Calculated properties

| Compound | Case | Functional | Remark | Total EI cross section (200 eV) [Å²] | Total EI cross section (500 eV) [Å²] | Total EI cross section (1000 eV) [Å²] |
|---|---|---|---|---|---|---|
| gaseous NbF2Cl3 | name: trichlorodifluoroniobium | binary-encounter-Bethe (BEB) theory on G0W0 levels//ωB97X-D3(BJ) | not checked against measurements | 12.8 | 7.73 | 4.74 |
| gaseous CH2F2 | name: difluoromethane | binary-encounter-Bethe (BEB) theory on G0W0 levels//ωB97X-D3(BJ) | not checked against measurements | 4.32 | 2.82 | 1.79 |
| gaseous SOF4 | name: thionyl tetrafluoride | binary-encounter-Bethe (BEB) theory on G0W0 levels//ωB97X-D3(BJ) | not checked against measurements | 7.66 | 5.12 | 3.27 |